DFT results

| compound | space group | method | result |
|---|---|---|---|
| Ca2La4Sb3N2 | No. 139 | r2SCAN+rVV10 | incompressibility 62 GPa |
| Chevrel phase LiMo6Se8 | - | r2SCAN meta-GGA | magnetization M 0.00 μB per atom |
| triuranium disilicide | No. 127 | r2SCAN meta-GGA | Si-site Vzz 1.31 ×10²¹ V/m²; quadrupole asymmetry parameter for silicon 0.24 |
| BaZnTeO5 | No. 15 | r2SCAN shifted to the HSE06 gap | absorption threshold for vertical transitions at α = 1 μm⁻¹ 3.78 eV; calculated absorption onset energy minus bandgap 0.46 eV; absorption threshold for vertical transitions at α = 10 μm⁻¹ 4.58 eV; linear absorption coefficient (direct transitions, 589 nm) 0.00 per μm; ideal solar conversion efficiency of a 0.5 micron thick PV cell without phonon-assisted absorption 0.4 % |